Q: What does rev-vdW-DF2 give for the band of the skeletal bend at CH bonded to two C and Hf (mixed with the bend of CH bonded to two C and Hf; skeletal bend at Hf bonded to 10 C, Cl and O; the higher in wavenumber of 2 such; 4 modes per cell) at the reacting site after the step O-H* + HfCp2Cl2 → O-Hf(C5H5)2Cl* + HCl on OH-covered monoclinic HfO₂(1̄11) (2.3 terminal OH nm⁻², 2.3 bridging OH nm⁻²) (1.3 nm² cell) (remark: such values missed their lab check in r2SCAN+rVV10; the product may have lower forms)?
A: The harmonic band position averaged over modes with intensities as weights is 833 1/cm.

Task: estimate the DFT (r2SCAN) result for an O atom (bonded to 2 Ga and 2 Zn; 3.43 Å from the defect) at an O vacancy with one H 3.5 Å away (charge -1; as H on metal; the missing O was bonded to 2 In and 1 Zn; the metals nearest to the vacant site are In at 1.6 Å, Zn at 1.7 Å, Zn at 1.8 Å, In at 3.6 Å and Zn at 4.0 Å) in non-crystalline In–Ga–Zn oxide with [In]:[Ga]:[Zn] = 2:1:2 (remark: not checked against measurements; a learned potential made the glass; metals trap two of the electrons, and in HSE06 such forms are almost never as stable as charge +1; without the cell's charged background, about 0.2 eV higher per unit of positive charge; with the core hole its sign may differ).
Answer: initial-state O 1s core-level binding energy shift relative to the O average in the defect-free film 0.40 eV and defect-induced initial-state shift in the O 1s binding energy of the same atom 0.05 eV

Q: What does HISS give for a Ge DB (Si3≡Ge•) near the relaxed-Si₀.₇₅Ge₀.₂₅(001)/SiO₂ interface (0.5 Å into the Si0.75Ge0.25 from interface 2, total charge 0, reaction: Ge• + HCl → Ge-Cl + H) (remark: one path at one site in one model; the released atom ends up bonded, not free; not checked against measurements)?
A: The initial-state energy on the reaction path, measured from the bare neutral dangling bond and isolated HCl is 0.15 eV, the apparent activation energy relative to the separated neutral dangling bond and gas-phase HCl is 1.18 eV and the FS energy referenced to the separated reactants, neutral dangling bond and gas-phase HCl is 0.27 eV.

Task: estimate the r²SCAN ΔSCF on r²SCAN+rVV10 geometries result for a C atom (in C3H8O3V; bonded to 3 H and C; one of 2 alike) of the adsorbed product of the step O-VO(OiPr)2* + H2O → O-VO(OH)(OiPr)* + iPrOH (earlier: VO(OiPr)3 binds at O-H and loses OiPr as iPrOH) on α-cristobalite SiO2(101) with 4.9 single silanols per nm² (coverage 0.61 per nm²) (remark: its lab check passed, but had no case like this; the product may have lower forms).
Answer: C 1s core-level binding energy (CLBE, from the surface's pre-adsorption vacuum level, aligned to one measured peak) 290.12 eV

Q: What does HSE06 (partly with r²SCAN force constants) + T-matrix and Boltzmann transport give for Cu on C's site in 3C-SiC (F-43m) (neutral, 3 unpaired electrons, 1e20 defects/cm³) (remark: the same calculation in r2SCAN missed its lab check; leaves out scattering by the defect's spin or reorientation; from a small supercell, whose images affect the defect strongly)?
A: The mean inverse phonon lifetime at 2 THz from the defect mass difference alone is 0.25 ns⁻¹, the mean inverse phonon lifetime at 3 THz from the defect mass difference alone is 1.6 ns⁻¹, the mean inverse phonon lifetime at 4 THz from the defect mass difference alone is 7.1 ns⁻¹, the mean inverse phonon lifetime at 6 THz from the defect mass difference alone is 110 ns⁻¹, the mean inverse phonon lifetime at 8 THz from the defect mass difference alone is 120 ns⁻¹ and the mean inverse phonon lifetime at 12 THz from the defect mass difference alone is 51 ns⁻¹.

Q: What does LAK on r²SCAN geometries give for an In atom (bonded to 5 O; 3.83 Å from the defect) at an O vacancy (charge +2; the missing O was bonded to 1 In and 3 Zn; nearest metals Zn at 1.8 Å, Zn at 2.0 Å, Zn at 2.2 Å, In at 2.4 Å and Ga at 3.5 Å) in non-crystalline In–Ga–Zn oxide with [In]:[Ga]:[Zn] = 1:1:4 (remark: such values missed their lab check, which had only other elements; a learned potential made the glass)?
A: The ¹¹⁵In nuclear quadrupole coupling constant (C_Q) is 262 MHz.

Q: What does r²SCAN+rVV10 give for a C atom (bonded to O and W; one of 3 alike) of intact adsorbed W(CO)6 on bare (0001) face of beta-Si₃N₄ (coverage 0.67 per nm²) (remark: the surface is metastable, as it has a lower form)?
A: The interatomic distance between bonded C and O atoms is 1.15 Å, the interatomic distance between bonded C and W atoms is 2.05 Å and the perpendicular height above the outermost heavy atom of the adsorbate-free substrate is 3.4 Å.

Task: estimate the hybrid DFT (HSE06) result for interstitial-type O defect near the boundary of non-crystalline La₂O₃ on non-crystalline SiO₂ (1.8 Å into the amorphous La2O3 from interface 1, bonded to 4 La at charge +2, bonded to 4 La at charge -2) (remark: one site in one model; a metastable level; includes a wider rearrangement of the stack; the defect moves or rebonds away from this site; not converged with the cell's size; this method missed its lab check).
Answer: ε(0/-1) − E_VBM, a-La₂O₃ 2.47 eV, (0/-1) charge transition level below the CBM of amorphous La₂O₃ 2.25 eV, ε(0/-1) − E_VBM, a-SiO₂ 4.55 eV, (0/-1) charge transition level below the CBM of amorphous SiO₂ 2.92 eV, ε(-1/-2) − E_VBM, a-La₂O₃ 1.12 eV and (-1/-2) charge transition level below the CBM of amorphous La₂O₃ 3.61 eV

Q: What does DD-RSH-CAM give for As at an interstitial site in ordered GeSe₀.₂₅S₀.₇₅ (P1̄) (an ordered alloy)?
A: The minimum As–Ge interatomic distance in charge state +3 is 2.46 Å, the minimum As–S interatomic distance in charge state +1 is 2.17 Å and the minimum As–S interatomic distance in charge state -1 is 2.18 Å.

Q: What does DFT (r2SCAN) give for Arᵢ diffusion in AlTiN₂ (I4₁/amd) (at rest Ar takes a site of N and pushes that atom out, at the highest saddle for diffusion within the (001) plane, Ar next to 2 Al and 4 N and 2 Ti, host Al/N displaced off the lattice sites)?
A: The partial charge on argon from Bader analysis is -0.28 e and the volume of the Ar atom's Bader basin is 12.2 Å3.

Task: estimate the PBEsol (partly with r²SCAN force constants) + T-matrix and Boltzmann transport result for a vacancy on Te's site in ZnTe (F-43m) (charge +2, no free-carrier scattering, 1e20 defects/cm³) (remark: the same calculation in r2SCAN missed its lab check on dopants that give free carriers; the defect's scattering is probably a little low; a lower structure may have been missed; this charge state may not be the stable one).
Answer: relative decrease in lattice thermal conductivity κ_L at 300 K 70 % and extra thermal resistivity at T = 300 K 110 m K/kW

Q: What does hybrid DFT (HSE06) give for a native Al interstitial in AlN (net spin 0 μB at charge +3 and 1 μB at charge +2, in a metastable form at charge +2) (remark: one charge is never the lowest (negative U); such values missed their lab check)?
A: The relaxation energy in charge state +3, from the equilibrium geometry of charge state +2 is 1.72 eV.

Q: What does HSE06 on r²SCAN geometries give for an O atom (bonded to 3 In and 1 Zn; 3.00 Å from the defect) at interstitial H (charge +1; as a hydroxyl; nearest metals In at 2.5 Å, Ga at 2.5 Å, In at 2.6 Å, In at 2.7 Å and Zn at 2.8 Å) in non-crystalline In–Ga–Zn oxide with [In]:[Ga]:[Zn] = 3:1:2 (remark: such values missed their lab check; a learned potential made the glass)?
A: The electric quadrupole coupling constant C_Q of the O-17 nucleus is -2.59 MHz.

Q: What does transition-state theory on PBEsol with r²SCAN+rVV10's prefactor give for a single sodium adatom supported on monolayer HfS₂ in the 1T phase (remark: the same calculation in r2SCAN+rVV10 missed its lab check on barriers; only a scale, as the barrier is under 3 kT)?
A: The jump rate per path along the easiest diffusion direction at 250 °C is 1.6e+11 s⁻¹ and the jump rate per path along the easiest diffusion direction at 400 °C is 3.1e+11 s⁻¹.

Q: What does r²SCAN+rVV10 on rev-vdW-DF2 geometries give for an ordered monolayer of the amine C6H7N (R-NH2 → RNH2*, R = phenyl) on clean Au(111) single-crystal surface (3.92 molecules per nm², 2 per cell) (remark: not checked against measurements; without the herringbone reconstruction)?
A: The work function of the bare surface is 5.30 eV.

Q: What does binary-encounter-Bethe (BEB) theory on Hartree-Fock orbitals with an ωB97M-V threshold give for gaseous AlMe2(O2CH) (name: (formato)dimethylaluminium) (remark: this method missed its lab check)?
A: The σ_max (total electron-impact ionization) is 12.7 Å².

Task: estimate the RPBE//rev-vdW-DF2 result for the step HCOOH* + Cl* → HCOO* + HCl* on Mo(321) with a preadsorbed Cl coverage of 7.2 nm⁻² (1.11 nm² cell) (remark: the barrier may be too high, as the path starts above the reactants' lowest state; the layer rearranges into a higher form than its reference, and a lower one may exist).
Answer: reverse barrier referenced to the products adsorbed separately 0.98 eV

Q: What does PW6B95-D3(BJ)//ωB97X-D3(BJ) give for the gas-phase reaction Hf(CH3O)(MeCp)2(CH3) + cyclo[OSiH2OSiH2OSiH2] → Hf(OSiH2OSiH2OSiH2CH3)(CH3O)(MeCp)2 (second reactant: a molecular model of a siloxane ring of three Si; surface modeled: silica) (remark: not checked against measurements)?
A: The ΔH_rxn at 298 K is -112.1 kJ/mol.

Task: estimate the r²SCAN ΔSCF result for an In atom (neighbours O at 2.11, 2.13, 2.17 and 2.23 Å; H at 1.79 Å; nearest metal Zn at 3.02 Å; 1.79 Å from the defect) at an O vacancy with one H 2.3 Å away (charge -1; as H on metal; the missing O was bonded to 3 In and 1 Ga; the metals nearest to the vacant site are In at 1.9 Å, In at 1.9 Å, Ga at 2.1 Å, In at 2.6 Å and Ga at 3.6 Å) in amorphous InGaZnO4 (remark: not checked against measurements; a learned potential made the glass; it may ionize in a larger cell; metals trap two of the electrons, and in HSE06 such forms are almost never as stable as charge +1; without the cell's charged background, about 0.2 eV higher per unit of positive charge).
Answer: indium 3d core-level binding energy minus its mean value in the film without defects 0.23 eV

Task: estimate the hybrid DFT (HSE06) result for a Si vacancy with added H near the interface of HfO2/SiO2 on Si(001) (3.0 Å into the Si from interface 1, the upper (001) face of Si against SiO2) (remark: one site in one model).
Answer: spin-only total magnetic moment of the supercell, charge state -2 1 Bohr magnetons, length of the shortest bond formed by the H atom, with Si, charge state -2 1.502 Å, IAO charge of the H atom, charge state -2 -0.05 e and maximum on-site spin moment from Hirshfeld partitioning, on Si, charge state -2 0.28 Bohr magnetons

Q: What does DFT (r2SCAN) give for a Zn atom (bonded to 4 O; 3.54 Å from the defect) at interstitial H (charge -1; as H on metal; nearest metals Zn at 1.6 Å, In at 1.9 Å, Zn at 2.4 Å, Zn at 3.1 Å and Zn at 3.4 Å) in amorphous oxide of In and Zn in the atomic ratio 1:3 (remark: not checked against measurements; a learned potential made the glass; usually not the lowest form at this charge; without the cell's charged background, about 0.2 eV higher per unit of positive charge; with the core hole its sign may differ)?
A: The initial-state Zn 1s core-level binding energy shift relative to the Zn average in the defect-free film is 0.26 eV and the defect-induced initial-state shift in the Zn 1s binding energy of the same atom is 0.08 eV.

Task: estimate the PBEsol on HSE06 geometries result for the B-Fe pair (B_Ga–Fe_Ga) in GaN (charge 0, spin 5/2, about C1 symmetry, nucleus: Fe with 4 N at 1.95 to 2.02 Å, part of the defect and with the most spin).
Answer: Voronoi atomic spin population ρ 3.832 electrons

Task: estimate the rev-vdW-DF2 result for the reaction Hf(NH2)Cp2Cl2* → HfCp2Cl2* + NH2* on Hf/N-terminated HfN(100) (remark: this method missed its lab check; an adsorbate's ring lies on the surface, and has nearly left its metal).
Answer: intrinsic activation energy of the surface step, from the adsorbed reactant 1.30 eV

Task: estimate the RPBE + harmonic transition-state theory on rescaled rev-vdW-DF2 geometries and vibrations result for outward migration of nitrogen at W(110) (the most weakly bound atom of an adsorbed layer of 10.5 N atoms/nm² (6 per cell), with the others left on the surface, from its most stable site 2.15 to 4.3 Å deep to that up to 2.15 Å deep) (remark: not checked against measurements).
Answer: log₁₀ rate constant (s⁻¹) at 200 °C 0.5, log₁₀ rate constant (s⁻¹) at 300 °C 2.7 and log₁₀ rate constant (s⁻¹) at 400 °C 4.2